r2SCAN run on NaSr₃PbB₃N₆ [R-3m] finished: Debye temperature derived from elastic moduli = 401.9 K
PBEsol run on Y₂LuScO₆ [P-6m2] finished: Debye temperature derived from elastic moduli = 470.9 K
MACE-MPA-0 (machine-learned potential) run on Ta2Nb3Pt [Cmmm] finished: Debye temperature derived from elastic moduli = 267.4 K
MACE-MPA-0 (machine-learned potential) run on Pd₂PtAl [P4/mmm] finished: Debye temperature derived from elastic moduli = 314.7 K
PBEsol run on Ta6Nb5 [C2/m] finished: Debye temperature derived from elastic moduli = 262.9 K
PBEsol run on AgBC₄PN₃ [R3m] finished: Debye temperature derived from elastic moduli = 177.2 K
PBEsol run on V₂MoB₄ [Immm] finished: Debye temperature derived from elastic moduli = 952.4 K
PBEsol run on Pd₃Cu₂In [Cmmm] finished: Debye temperature derived from elastic moduli = 306.1 K
PBEsol run on Sc₃As₂Te [C2/m] finished: Debye temperature derived from elastic moduli = 376.7 K
PBEsol run on Zr5RuCo4 [P4/mmm] finished: Debye temperature derived from elastic moduli = 321.6 K, electron spin polarization in an energy window around EF = 9.10 %
r2SCAN run on LaInZnTe₃ [P2₁/m] finished: Debye temperature derived from elastic moduli = 154.9 K
PBEsol run on Zr₂NbAu [P4/mmm] finished: Debye temperature derived from elastic moduli = 254.6 K
PET-OMat-S (machine-learned potential) run on ordered Mg₂.₅Cd₀.₅Ga [Amm2] finished: Debye temperature derived from elastic moduli = 248.4 K
PBEsol run on Pd₈GaTe₂ [P-1] (remark: doubtful: it relaxed to a cell whose proportions differ from the given one's by over 8%) finished: Debye temperature derived from elastic moduli = 219.4 K
PET-OMat-S (machine-learned potential) run on Ti5VSn2O2 [Amm2] (remark: doubtful: it relaxed to a cell whose proportions differ from the given one's by over 8%) finished: Debye temperature derived from elastic moduli = 396.8 K
PBEsol run on BaHfAs2 [R-3m] finished: Debye temperature derived from elastic moduli = 258.8 K